Calculated properties

SmTiO3Cl in C2/m was studied in DFT (r2SCAN), where its E_f equals -3.39 eV per atom.

Ni3Al7 in Im-3m was studied in DFT (r2SCAN), where its E_f equals -0.45 eV per atom.

FrIF in I4/mmm, tetragonal was studied in r²SCAN+rVV10, where its E_f equals -1.92 eV per atom.

CuMn₂NTe in P4/mmm, tetragonal was studied in DFT (r2SCAN), where its E_f equals -0.22 eV per atom.

Within DFT-PBE, LaPtGe in I41md is found to have an E_f of -1.09 eV per atom.

Within DFT-PBE, Ca2Sc3Ge2Si3 in Cmcm is found to have an E_f of -0.70 eV per atom.

Na₅NbO₅ in C2/c, monoclinic was studied in DFT (r2SCAN), where its E_f equals -2.15 eV per atom.

Within DFT (r2SCAN), TmCu₂Ge₂ in I4/mmm, tetragonal is found to have an E_f of -0.52 eV per atom.

Ca₃Fe₂O₅ in Imm2, orthorhombic was studied in r²SCAN+U, where its E_f equals -2.52 eV per atom.

AlNbO4 in P-421m was studied in DFT (r2SCAN), where its E_f equals -3.04 eV per atom.

Hf₂O(PO₄)₂ in I4/m, tetragonal was studied in DFT (r2SCAN), where its E_f equals -3.04 eV per atom.

Na₂NiTe in Cmcm, orthorhombic was studied in DFT-PBE, where its E_f equals -0.38 eV per atom.

Within DFT-PBE, BaPd(IO₃)₄ in P1, triclinic is found to have an E_f of -0.67 eV per atom.

Within DFT (r2SCAN), HfAu₂ in I4/mmm, tetragonal is found to have an E_f of -0.60 eV per atom.

Within DFT (r2SCAN), Cr₆ZnSi in Pm3̄, cubic is found to have an E_f of 0.05 eV per atom.

K₂UReO₆ in Fm3̄m, cubic was studied in DFT (r2SCAN), where its E_f equals -2.51 eV per atom.

Within r²SCAN+U, BaTm₂NiO₅ in Immm, orthorhombic is found to have an E_f of -3.20 eV per atom.

Within r²SCAN+rVV10, LiAgPdI₆ in C2, monoclinic is found to have an E_f of -0.44 eV per atom.

Sr2Mn3As2O2 in I4/mmm was studied in DFT (r2SCAN), where its E_f equals -1.67 eV per atom.

SrZn₂Ge₂ in P3̄m1, trigonal was studied in DFT (r2SCAN), where its E_f equals -0.24 eV per atom.

B₂O₃ in C2, monoclinic was studied in DFT (r2SCAN), where its E_f equals -2.50 eV per atom. Experimentally, B2O3 (α (hexagonal), P3121) has a formation enthalpy of -1272.8 kJ/mol (single crystal).

Cs2PdCl4 in C2/m was studied in HSEsol, where its E_f equals -1.57 eV per atom.

RbNi₂As₄ in I4/mmm, tetragonal was studied in r²SCAN+rVV10, where its E_f equals -0.28 eV per atom.

Within DFT (r2SCAN), KAuPb in P6₃/mmc, hexagonal is found to have an E_f of -0.20 eV per atom.

Within r²SCAN+rVV10, Nb₈SeS in P4/nmm, tetragonal is found to have an E_f of -0.43 eV per atom.

Within r²SCAN+rVV10, BaPbF₆ in R3̄m, rhombohedral is found to have an E_f of -2.99 eV per atom.

CsAuSb in Cmcm was studied in HSEsol, where its E_f equals -0.43 eV per atom.

NbCoGeH in P4/nmm, tetragonal was studied in DFT (r2SCAN), where its E_f equals -0.22 eV per atom.

Within r²SCAN+U, CoO(OH) in Pmn2₁, orthorhombic (ISPIN = 1) is found to have an E_f of -1.17 eV per atom.

Within r²SCAN+rVV10, CaV₂O₅ in Pmmn, orthorhombic is found to have an E_f of -2.95 eV per atom.

Within r²SCAN+U, MnAl₂TiO₆ in R3, rhombohedral is found to have an E_f of -3.05 eV per atom.

Mg₂Al₂SbN₅ in P2₁, monoclinic was studied in r²SCAN+rVV10, where its E_f equals -1.02 eV per atom.